{"compound": "Y2RhGa3", "space_group": "P63/mmc", "method": "r2SCAN", "density of states within about 0.4 eV of the Fermi level [states/eV per atom]": 0.569}
{"compound": "Ca6SnSiO2", "space_group": "Fm-3m, cubic", "method": "HSE06", "density [g/cm³]": 3.203, "mean distance to the nearest neighbour [Å]": 2.584, "lattice constant a [Å]": 9.545, "mean distance from Si to its 12 nearest neighbours [Å]": 3.375, "mean distance from Sn to its 12 nearest neighbours [Å]": 3.375}